r²SCAN+SOC gives a substitutional Ga impurity at the Ge site in CaYAuGe (F-43m) (site fraction 1/8) a density of states within about 0.4 eV of the Fermi level of 0.287 states/eV per atom. optB86b-vdW gives a neutral Au-on-In antisite in AuCu4In (F-43m) (24-atom cell) a density of states within about 0.4 eV of the Fermi level of 0.330 states/eV per atom. HSE12s predicts that a substitutional W impurity at the Sc site in SrMgSc2Au4 (R-3m) (site fraction 1/8) has a density of states within about 0.4 eV of the Fermi level of 0.499 states/eV per atom. HSE06 hybrid DFT gives a neutral vacancy on the Pd sublattice (site 2 of 3) in Ca4RhPd3 (P4/mmm) (32-site supercell) a density of states within about 0.4 eV of the Fermi level of 0.309 states/eV per atom. HISS predicts that Y2Pt2In3 (C2/m) has a density of states within about 0.4 eV of the Fermi level of 0.486 states/eV per atom. HSE06 hybrid DFT gives a neutral vacancy on the Mo sublattice in Ta2Mo2C3 (P-1) (28-site supercell) a density of states within about 0.4 eV of the Fermi level of 0.305 states/eV per atom. HSE06 hybrid DFT predicts that a substitutional Ga impurity at the B site (site 1 of 3) in Nb2B3 (C2/c) (site fraction 1/30) has a density of states within about 0.4 eV of the Fermi level of 0.242 states/eV per atom. r2SCAN meta-GGA gives a substitutional Sc impurity at the Ni site in L12 Ni3Ge (Pm-3m) (site fraction 1/24) a density of states within about 0.4 eV of the Fermi level of 0.572 states/eV per atom. DFT (PBEsol) predicts that MgSc5Se6 (C2/m) has a density of states within about 0.4 eV of the Fermi level of 0.543 states/eV per atom, a shear modulus (Hill average) of 41.98 GPa, a Young's modulus (Hill average) of 108.2 GPa, a Poisson's ratio (Hill average) of 0.289, a longitudinal speed of sound in a polycrystal of 5.281 km/s and a transverse speed of sound in a polycrystal of 2.877 km/s. r²SCAN+D3(BJ)-ATM predicts that a neutral Ag vacancy in Sc2PdAg (P4/mmm) (32-atom cell) has a density of states within about 0.4 eV of the Fermi level of 0.766 states/eV per atom. r2SCAN meta-GGA gives AlZrTe (P4/nmm) a density of states within about 0.4 eV of the Fermi level of 0.648 states/eV per atom. DFT (PBEsol) gives V8Zn (I4/mmm) a density of states within about 0.4 eV of the Fermi level of 1.234 states/eV per atom.